First-principles data

According to rev-vdW-DF2, the CH3C* + O* → CH2C* + OH* step on the (111) surface of Pt (remark: not checked against measurements) has a reaction energy (each species adsorbed separately) of 0.38 eV.
At the HSE06-D3(BJ)//r2SCAN+rVV10 level, the reaction O-H* + HfCl4 → O-HfCl3* + HCl on hydroxylated (0001) face of hexagonal wurtzite ZnO with OH in bridging positions at 5.6 groups per nm² (1.08 nm² of surface per supercell) (remark: not checked against measurements; other bonds change too; the polar slab has an unscreened field) shows a reaction energy (from the separated reactants to the adsorbed products) of -3.23 eV, a reaction energy (from the separated reactants to the separated products) of -2.45 eV and a desorption energy of the gaseous product of 0.78 eV.
At the r2SCAN+rVV10//rev-vdW-DF2 level, loss of one H atom from adsorbed SiHI2 to the surface, forming SiI2* and H*, on Si-terminated TaSi2(10-12) (remark: not checked against measurements) shows a reaction energy (each species adsorbed separately) of -0.22 eV.
According to r2SCAN+rVV10//rev-vdW-DF2, AlHF(a) → AlH(a) + F(a) on the Mo(110) facet (remark: this method puts whole depositions too far uphill) has a reaction energy (each species adsorbed separately) of 0.68 eV.
According to rev-vdW-DF2, the elementary step cyclo[CH(O)CH2CH2CHCHCH2CH2CH]* → cyclo[CCH2CH2CHCH(O)CH2CH2CH]* + H* on the Ir(211) surface (remark: not checked against measurements) has a reaction energy (each species adsorbed separately) of -0.65 eV.
At the RPBE//rev-vdW-DF2 level, the surface reaction Ti(CH3)2(a) → Ti(CH2)(CH3)(a) + H(a) on the Si termination of TiSi(210) (unit cell axes b < c < a) (remark: this method puts whole depositions too far uphill) shows a reaction energy (each species adsorbed separately) of 0.64 eV.
According to r2SCAN+rVV10//rev-vdW-DF2, the surface reaction NiCl2* + H* → NiCl* + HCl* on the Si-terminated NiSi2(111) surface (remark: this method puts whole depositions too far uphill) has a reaction energy (each species adsorbed separately) of 0.50 eV.
At the optB88-vdW//rev-vdW-DF2 level, the dissociation of adsorbed AlH2F into adsorbed AlH2 and F on the Al/Co-terminated CoAl(110) surface (remark: this method puts whole depositions too far uphill) shows a reaction energy (each species adsorbed separately) of 1.25 eV.
At the rev-vdW-DF2 on r2SCAN+rVV10 geometries level, the reaction Si-O + H2O → Si-OH + H-O of one molecule with one Si-O bond in Si2N2O in the amorphous state (for one 1.63 Å Si–O bond selected for low transition-state energy, attacked Si coordinated by 3 O and 1 N, leaving O by 2 Si, Si–O–Si angle 120°) (remark: the same calculation in r2SCAN+rVV10 missed its lab check on reaction energies; a learned potential made the glass; the attacked bond doesn't fully break) shows a reaction energy (from the free gas and the empty glass, negative if favourable) of -0.61 eV.
According to HSE06-D3(BJ)//r2SCAN+rVV10 with a CCSD(T) cluster correction, the reaction O-SiHCl2* + H → O-SiCl2* + H2 (hydrogen abstraction by a radical; following O-H* + SiHCl3 → O-SiHCl2* + HCl; the grafted Si is bonded to one O of the surface) on α-cristobalite SiO2(101) surface with 4.9 single silanol groups/nm² (simulation box cross-sectional area: 1.63 nm2) (remark: not checked against measurements) has a reaction energy (from the separated reactants to the separated products) of -0.44 eV, a reaction energy (from the separated reactants to the adsorbed products, before desorption) of -0.52 eV and a desorption energy of the gaseous product of 0.08 eV.
According to rev-vdW-DF2, the reaction CH3C(C)CCH2* → CH3CC* + CH2C* on Ru/Si-terminated CsCl-type RuSi(110) (remark: not checked against measurements) has a reaction energy (each species adsorbed separately) of 0.49 eV.
At the rev-vdW-DF2//r2SCAN+rVV10 level, the reaction O-H* + HfCl4 → O-HfCl3* + HCl on amorphous HfO2 surface with an OH density of 6.7 nm⁻² (1.19 nm² of surface per supercell) (remark: not checked against measurements; one patch of a glass that a learned potential made) shows a reaction energy (from the separated reactants to the adsorbed products) of -1.40 eV, a reaction energy (from the separated reactants to the separated products) of -1.20 eV and a desorption energy of the gaseous product of 0.20 eV.
At the rev-vdW-DF2//r2SCAN+rVV10 level, the reaction Hf(OiPr)4 → C12H27HfO4* + H* (by C-H scission; Hf(OiPr)4 = tetraisopropoxohafnium) at a full inhibitor layer of butanethiol (bound by BuSH → C4H9S* + ½ H2; 6.1 per nm²), less one molecule per cell, on Cu(111) (clean surface) (1.48 nm² of surface per supercell) (remark: not checked against measurements; a surface atom is drawn up, over an unknown barrier) shows a reaction energy (from the separated reactants to the adsorbed products) of 0.83 eV.
At the r2SCAN+rVV10 level, the reaction N-H* + MoO2Cl2 → N-MoO2Cl* + HCl at a full inhibitor layer of 1,2,4-triazole (bound by triazole + NH2* → C2H2N3* + NH3; 3.4 per nm²) on amorphous Si3N4 with surface densities of 4.3 NH2 and 4.3 NH per nm² (1.16 nm² of surface per supercell) (remark: not checked against measurements; its edge-sharing tetrahedra may be unusually reactive; one patch of a glass that a learned potential made; other bonds change too; the slab has a lower form) shows a reaction energy (from the separated reactants to the adsorbed products) of -0.20 eV and a reaction energy (from the separated reactants to the separated products) of 0.65 eV.
At the optB88-vdW//rev-vdW-DF2 level, the formation of Pt(CH3)(CO)2* and CH4* from Pt(CH3)2(CO)2* and H* on the Si-terminated (011) facet of PtSi (unit cell with b < a < c) (remark: this method puts whole depositions too far uphill) shows a reaction energy (each species adsorbed separately) of -0.34 eV.
According to r2SCAN on r2SCAN+rVV10 geometries, the reaction Si-C + HBr → Si-Br + H-C of one molecule with one Si-C bond in a-SiCN:H (39 at.% H, Si36N22C28H54) (single site chosen for a low-energy transition state: bond length 1.92 Å, Si under attack with 2 N and 2 C neighbors, departing C with 1 H and 3 Si neighbors and angles to the bond of 93°, 102° and 146°) (remark: the same calculation in r2SCAN+rVV10 missed its lab check on reaction energies; the glass is a bond-switching model) has a reaction energy (from the free gas and the empty glass, negative if favourable) of -0.69 eV.
At the RPBE//rev-vdW-DF2 level, loss of one H atom from adsorbed CH2 to the surface, forming CH* and H*, on Si-terminated CoSi2(111) (remark: not checked against measurements) shows a reaction energy (each species adsorbed separately) of 0.86 eV.
According to r2SCAN+rVV10//rev-vdW-DF2, the reaction TiI4* + Si* → TiI3* + SiI* on Si-terminated C54-TiSi2(111) (remark: this method puts whole depositions too far uphill; the surface itself rearranges) has a reaction energy (each species adsorbed separately) of -0.54 eV.
According to r2SCAN+rVV10//rev-vdW-DF2, the reaction MoNCl2* + H* → MoNCl* + HCl* on Mo/N-terminated β-Mo2N(001) (remark: this method puts whole depositions too far uphill) has a reaction energy (each species adsorbed separately) of 1.86 eV.
According to optB88-vdW//rev-vdW-DF2, *Ta(NH3)Cl5 → *Ta(HCl)(NH2)Cl4 on ε-TaN(10-11) (N-terminated) (remark: this method puts whole depositions too far uphill) has a reaction energy (each species adsorbed separately) of 2.99 eV.
According to rev-vdW-DF2, HCO(ads) → CH(ads) + O(ads) on Si-terminated tetragonal WSi2(112) (remark: not checked against measurements; the surface itself rearranges) has a reaction energy (each species adsorbed separately) of -1.40 eV.
According to HSE06-D3(BJ)//r2SCAN+rVV10, the reaction SiH4(g) + NH2* → NH(SiH3)* + H2(g) (exchange with a surface group; the molecule's Si atom gives one of its own H atoms to the leaving group, and takes the surface's) at a surface Al atom on otherwise H-covered AlN(0001) (H on three top atoms in four, a neighbouring Al bears H, 1.00 nm² cell) (remark: not checked against measurements; the surface rearranged as it relaxed) has a reaction energy (from the separated reactants to the separated products) of -0.51 eV.
At the optB88-vdW//rev-vdW-DF2 level, the elementary step Ir(CH3C(O)CHC(CH2)O)* ⟶ Ir* + CH3C(O)CHC(CH2)O* on Al/Ir-terminated IrAl(110) (remark: this method puts whole depositions too far uphill) shows a reaction energy (each species adsorbed separately) of 0.04 eV.
At the rev-vdW-DF2 level, the reaction PF3* → PF2* + F* on Ni/Si-terminated NiSi(111) (remark: not checked against measurements) shows a reaction energy (each species adsorbed separately) of -1.10 eV.